{"formula": "tetragonal TaRh2Al5", "sg": "I4/mmm", "xc": "PET-OMat-S (machine-learned potential)", "formation energy from the elements [eV per atom]": -0.6}
{"formula": "tetragonal Mg2AgAlTe4", "sg": "I-42m", "xc": "HSE06", "formation energy from the elements [eV per atom]": -0.8}